PF3 (P213, no. 198)
functional: the Bethe-Salpeter equation for an X-ray absorption spectrum (on r²SCAN's bands)
Bethe–Salpeter P 1s photoabsorption cross section at the lowest-energy peak: 1.26 Mb

PHF4 (Cmcm)
functional: the Bethe-Salpeter equation for an X-ray absorption spectrum (on r²SCAN's bands)
Bethe–Salpeter P 1s photoabsorption cross section at the lowest-energy peak: 0.57 Mb